Calculations on the gas-phase dissociation FeCp⁻ → Fe + Cp⁻ with ωB97M-V//ωB97X-D3(BJ) (remark: not checked against measurements; unsure, as CCSD(T) disagrees) yield a reaction energy for dissociation at 0 K of 1.42 eV. With ωB97M-V//ωB97X-D3(BJ), we obtain for the gas-phase dissociation Li(OAc)⁻ → Li + OAc⁻ (remark: not checked against measurements; more diffuse functions might bind the anion more) a reaction energy for dissociation at 0 K of 2.04 eV. With ωB97M-V//ωB97X-D3(BJ), we obtain for the gas-phase dissociation Nb(SiH3)Cl4⁺ (rearranged) → NbCl4 + SiH3⁺ (remark: not checked against measurements) a reaction energy for dissociation at 0 K of 1.96 eV. Calculations on the dissociation of gaseous AcOH⁺ into isomerized CH$_{2}$C(O)OH⁺ and atomic H (parent molecule: acetic acid) with ωB97M-V//ωB97X-D3(BJ) (remark: not checked against measurements) yield a reaction energy for dissociation at 0 K of 1.89 eV. Calculations on the gas-phase F-loss channel [SbFCl$_{2}$]⁺ → [SbCl$_{2}$]⁺ + F with ωB97M-V//ωB97X-D3(BJ) (remark: not checked against measurements) yield a reaction energy for dissociation at 0 K of 2.20 eV. Calculations on the gas-phase dissociation SnH(vinyl)⁺ (rearranged) → SnH⁺ + C2H3 with ωB97M-V//ωB97X-D3(BJ) (remark: not checked against measurements) yield a reaction energy for dissociation at 0 K of 3.40 eV. Calculations on the gas-phase dissociation Co(SiCl3)⁻ → Co + SiCl3⁻ with ωB97M-V//ωB97X-D3(BJ) (remark: not checked against measurements; a ground state's spin is unsure) yield a reaction energy for dissociation at 0 K of 1.33 eV. With ωB97M-V//ωB97X-D3(BJ), we obtain for the gas-phase dissociation Rh(Me-amd)(C2H4)2⁺ → Rh(Me-amd)(C2H4)⁺ + C2H4 (Me-amd: N,N'-dimethylacetamidinato) (remark: not checked against measurements) a reaction energy for dissociation at 0 K of 1.33 eV.